First-principles data

formula; system; functional; remark; QCC C_Q for In-115 [MHz]; quadrupolar asymmetry
low-density amorphous InGaZnO₄ (5.24 g/cm³); "In atom (with a share of the trapped electrons; neighbours O at 2.12, 2.20, 2.30 and 2.44 Å; nearest metal Zn at 2.60 Å; 1.69 Å from the defect) at an O vacancy (charge 0; the missing O was bonded to 1 In, 1 Ga and 1 Zn; nearest metals Zn at 1.7 Å, In at 1.7 Å, Ga at 2.8 Å, In at 3.1 Å and Ga at 3.3 Å)"; HSE06 on r²SCAN geometries; "such values missed their lab check, which had only other elements; a learned potential made the glass; the sign means little, as η is near 1"; 302; 0.94